First-principles data

- Ta(110) with one in four surface atoms substituted by Ag: r2SCAN+rVV10 (remark: the added element's arrangement is assumed) first moment of the d-projected DOS of top-layer Ag, relative to the Fermi level -4.89 eV, first moment of the d-projected DOS of top-layer Ta, relative to the Fermi level 1.05 eV
- Ag(111) under 3% of biaxial compression: r2SCAN+rVV10 first moment of the d-projected DOS of top-layer Ag, relative to the Fermi level -4.57 eV
- Cu(100) with Ag in a quarter of its top layer: r2SCAN+rVV10 (remark: the added element's arrangement is assumed) first moment of the d-projected DOS of top-layer Ag, relative to the Fermi level -4.59 eV, first moment of the d-projected DOS of top-layer Cu, relative to the Fermi level -2.55 eV
- W(110) with one in four surface atoms substituted by Ag: r2SCAN+rVV10 (remark: the added element's arrangement is assumed) first moment of the d-projected DOS of top-layer Ag, relative to the Fermi level -4.46 eV, first moment of the d-projected DOS of top-layer W, relative to the Fermi level 0.01 eV